NaCa2PO (P4/mmm, tetragonal) was studied in mBEEF, where its E_f equals -1.78 eV atom⁻¹.
Within MACE-MPA-0 (machine-learned potential), NaSrCaInBr6 (R3) is found to have an E_f of -1.84 eV atom⁻¹.
Within r²SCAN+SOC, Ge5SSe3Te (R3m) (remark: doubtful: it includes the strain energy of another functional's geometry) is found to have an E_f of -0.13 eV atom⁻¹.
VIr5 (P4/mmm, tetragonal) was studied in TM, where its E_f equals -0.18 eV atom⁻¹.
Within PBEsol, ZrMoC2 (R3m, rhombohedral) is found to have an E_f of -0.48 eV atom⁻¹.
AuAlSeS (Pma2, orthorhombic) was studied in rVV10, where its E_f equals -0.66 eV atom⁻¹.
SrOsRuO6 (P312, trigonal) was studied in MACE-MPA-0 (machine-learned potential), where its E_f equals -1.65 eV atom⁻¹.
magnesium thioaluminate (R-3m, rhombohedral) was studied in PBEsol+D3(BJ), where its E_f equals -1.27 eV atom⁻¹.
TiSi3C4 (P3m1, trigonal) was studied in LDA, where its E_f equals -0.16 eV atom⁻¹.
Within HSE06, Ca2ScRuO6 (Fm-3m, cubic) (remark: not the ground state) is found to have an E_f of -2.48 eV atom⁻¹.
InGa2AlSb2As2 (Amm2, orthorhombic) was studied in PBEsol+D3(BJ), where its E_f equals -0.11 eV atom⁻¹.
Te4SbAs3I4 (Cm, monoclinic) was studied in rVV10, where its E_f equals -0.32 eV atom⁻¹.
Hf2TiCN2 (I4/mmm, tetragonal) was studied in LDA (remark: doubtful: it includes the strain energy of another functional's geometry), where its E_f equals -1.80 eV atom⁻¹.
Within PBEsol, Mg2HgZn2Te5 (R3m, rhombohedral) is found to have an E_f of -0.50 eV atom⁻¹.
Within PBEsol, Mg3Hf3Cu3Zn2In (Imm2, orthorhombic) is found to have an E_f of -0.12 eV atom⁻¹.
BePb3S4 (C2/m) was studied in PET-OMat-S (machine-learned potential), where its E_f equals -0.52 eV atom⁻¹.